First-principles data

As1 Cu1 Se1 in Pbcn; PET-OMat-S (machine-learned potential); formation energy from the elements: -0.1 eV/atom
Pt1 S6 Ti2 in P$\bar{3}$m1, in the Hf$_{2}$PtS$_{6}$ lattice; DFT-LDA; theoretical E$_{g}$^dir: 0.273 eV
B2AsBi in R3m; DFT-LDA; atomic volume: 16 Å^3/atom
Be1 Fe2 Si1 in P4/mmm; HSE06 hybrid DFT (remark: doubtful: it relaxed to a cell whose proportions differ from the given one's by over 8%); theoretical energy gap: 0.0 eV
Co1 Mo1 Ru1 in P6$_{3}$/mmc; r2SCAN-L (remark: doubtful: the average over energy may be far from the value at the Fermi level itself, and can even change the other way); average DOS within approximately ±0.2 eV of the Fermi level: 0.690 states/eV per atom
I6 In2 La1 Na1 in R3; HSE06 hybrid DFT; formation energy from the elements: -1.2 eV/atom
Hg1 Ni2 Sc3 in P4/mmm; PET-OMat-S (machine-learned potential); lowest optical-branch frequency at the BZ center (negative for an imaginary mode): 63.17 cm⁻¹
Ge1 Ni1 Pt1 Si1 in Pm; r2SCAN meta-GGA; atomic volume: 14 Å^3/atom
Ga1 Mo1 Rh6 in P4/mmm, uniaxial strain ε = -1.2% along [100]; HSE06 hybrid DFT; average DOS within approximately ±0.2 eV of the Fermi level: 0.401 states/eV per atom; energy relative to the unstrained structure: 2.519 meV/atom; axial stress under uniaxial loading (tensile positive): -5.031 GPa
Mo2 Ta1 Te6 in P$\bar{6}$m2; HSE06 hybrid DFT; average DOS within approximately ±0.2 eV of the Fermi level: 0.201 states/eV per atom
WS$_{3}$ (tungsten(VI) sulfide) in Pm$\bar{3}$m; DFT (PBEsol); atomic volume: 25 Å^3/atom
Fe4CoPt3 in P4/mmm; PET-OMat-S (machine-learned potential); atomic volume: 13 Å^3/atom
Ba3 N1 in Cmme; r2SCAN meta-GGA; atomic volume: 44 Å^3/atom
C1 Zr6 in P$\bar{3}$1m; MS0; atomic volume: 21 Å^3/atom
Bi3 O9 Ru2 Sc1 in C2/m; r2SCAN meta-GGA; total magnetic moment per atom: 0.2 Bohr magnetons per atom
Hf1 Pt1 Se6 Sn1 in R3, at 4 GPa; HSE06+D3; theoretical E$_{g}$^dir: 1.633 eV
Ag2 Mg1 Mn1 O4 in P2/m, (001)-plane biaxial strain: -2.25%, cell clamped out of plane; N12; total magnetic moment per atom: 0.4 Bohr magnetons per atom
Bi1 Hg1 Na1 Sr1 in F$\bar{4}$3m, (001)-plane biaxial strain: -4.5%, cell clamped out of plane; PET-MAD-S 1.6 (machine-learned potential); energy relative to the unstrained structure: 25.67 meV/atom; half-trace of the in-plane stress tensor (compression negative): -3.188 GPa
Cd2 Hg1 Se4 Zn1 in Pm; HSE06 hybrid DFT; atomic volume: 28 Å^3/atom
C$_{4}$H$_{4}$Cl$_{2}$HgN$_{2}$ in C2/c; HSE06+D3(BJ); theoretical E$_{g}$^dir: 3.712 eV; Voigt–Reuss–Hill shear modulus: 4.46 GPa; aggregate Young's modulus Y (VRH): 12.17 GPa; ν$_{H}$: 0.366; longitudinal sound speed in the polycrystalline material: 2.472 km s⁻¹; isotropic aggregate V$_{S}$: 1.137 km s⁻¹
ZnCd3STe3 in P3m1; N12; formation energy from the elements: -0.3 eV/atom
Ca5 Ga2 P4 in Cmce; r2SCAN meta-GGA; formation energy from the elements: -1.0 eV/atom
La4 Pd3 Rh1 in P$\bar{1}$, (001)-plane biaxial strain: +2%, cell clamped out of plane; r2SCAN meta-GGA; average nearest-neighbor distance: 3.000 angstrom; minimum first-shell distance around La: 2.959 angstrom; distance from lanthanum to the furthest atom in its first coordination sphere: 3.328 angstrom
Al1 Cu1 Ni1 Ru1 in P4mm; vdW-DF-cx (remark: doubtful: it includes the strain energy of another functional's geometry); formation energy from the elements: -0.1 eV/atom